First-principles data

[PBEsol ΔSCF on r2SCAN+rVV10 geometries] bare Co(0001) surface, surface Co atom (bonded to H and 9 Co, and to Si of the adsorbate; 0.1 Å above the adsorbate-free surface's top heavy atom; one of 2 alike) beside the adsorbed product of the step SiH3(NiPr2) → SiH3* + NiPr2*, 1.19 nm⁻² coverage (remark: its lab check passed, but had no case like this; its calibration, in a metal, may not carry over; the product may have lower forms; about the mean of a spin-split line): Co 2p3/2 BE (vs. EF, one-point calibration to experiment) = 778.31 eV